* monoclinic ZrTi₃O₈ (Cm, No. 8), at a pressure of 20 GPa: GFN1-xTB (tight binding) calculated band gap 1.11 eV
* tetragonal Sn₂GeC (P4̄m2, No. 115): PBEsol single-crystal elastic constant C13 57.05 GPa, single-crystal elastic constant C33 122.1 GPa, single-crystal elastic constant C44 51.38 GPa, isotropic Poisson ratio (VRH) 0.287, Vickers hardness predicted by an empirical model 5.909 GPa, longitudinal sound velocity vl (polycrystalline) 4.601 km/s
* rhombohedral IrPt (R3̄m, No. 166), at the lattice parameters of IrCo: LDA D(E) averaged from about 0.4 eV below to about 0.4 eV above EF 0.923 states/eV per atom
* rhombohedral Mg₄CdTe₅ (R3m, No. 160): PBE+D3(BJ) hole effective mass (harmonic mean over directions) 0.397 m0
* monoclinic sodium ferrite (C2/m, No. 12), +1% equibiaxial strain in (100), other strain components zero: SevenNet-0+D3(BJ) (machine-learned potential) strain energy 1.812 meV atom⁻¹, average in-plane stress (tensile positive) 2.660 GPa
* TiW2 (P-3m1): PBEsol volume 15.6 Å3/atom
* RbCuTiN2 (P-4m2): PBE calculated min. direct gap 1.189 eV
* enargite-type copper(I) tetrathiophosphate, under +4.5% shear between [100] and [001]: PBE0 calculated min. direct gap 3.036 eV
* rhombohedral Hf₂Zr₂C₃N (R3̄m, No. 166), biaxial ε∥ = -3.6%, (0001) plane: LAK D(E) averaged from about 0.2 eV below to about 0.2 eV above EF 0.150 states/eV per atom
* AlP (P63/mmc): PBEsol D(E) averaged from about 0.2 eV below to about 0.2 eV above EF 0.168 states/eV per atom
* ε-copper(I) antimonide: PBEsol calculated band gap 0.00 eV
* Sr3HfTiO7 (I4mm): PBE calculated band gap 1.80 eV